| Crystal | Case | Functional | ²⁷Al CQ [MHz] | η_EFG | Spin density integrated over the atom's Voronoi cell [electrons] | p-orbital spin population in the atom's PAW sphere [electrons] | d-projected spin magnetization within the atom's PAW sphere [electrons] |
|---|---|---|---|---|---|---|---|
| AlN | substitutional Ca on the Al site (Ca(Al)), charge 0, spin 1/2, about Cs symmetry, nucleus: Al with 4 N at 1.87 to 1.90 Å, 4.53 Å from the atom with the most spin, mean of 2 alike | HSE06 | -2.70 | 0.53 | 0.005 | 0.003 | 0.002 |